DFT results

MgTaRu2 intermetallic in Fm-3m, (110)-oriented surface, 6.6 Å thick film by PBEsol → electron work function 4.50 eV
HfS3 in P21/m, Sn substituting for S (site 3 of 3), 1 in 24 by HSE06+D3(BJ) → calculated largest gap near EF 1.164 eV, calculated energy separation between the highest filled and lowest empty states 1.164 eV [experimental value: undoped HfS3 (ZrSe3 type, P21/m): optical gap = 1.95 eV (diffuse reflectance spectroscopy)]
hafnium zirconium sulfide Hf4ZrS10 in C2/m, arsenic atom occupying a sulfur lattice site (site 1 of 5), doped with 10% arsenic by HSE06+D3(BJ) → calculated largest gap near EF 0.367 eV, calculated energy separation between the highest filled and lowest empty states 0.000 eV
Pt5Al intermetallic in P4/mmm by PBEsol → atomic volume 14.7 Å³/atom